{"compound": "PdSiS3", "space_group": "C2/m", "method": "r²SCAN+rVV10", "me* [m0]": 0.55}
{"compound": "Nb₂BAs", "space_group": "P6₃/mmc", "method": "HSE06", "remark": "without LO-TO splitting", "highest-frequency Γ mode without LO–TO splitting [cm-1]": 628}
{"compound": "Mg₄CdZnO₆", "space_group": "P-3m1", "method": "r²SCAN", "orientationally averaged effective hole mass (harmonic average) [m0]": 1.330}
{"compound": "ordered Hf₀.₅Zr₀.₅O₂", "space_group": "Pc", "system": "under biaxial strain of +1% in the (001) plane", "method": "GGA-PBEsol", "computed minimum direct energy gap [eV]": 4.123}